DFT results

| formula | system | method | remark | conduction-band effective mass [m_e] |
|---|---|---|---|---|
| wolframite InNbO<sub>4</sub> | +2% biaxial strain in the (001) plane | r2SCAN | doubtful | 1.52 |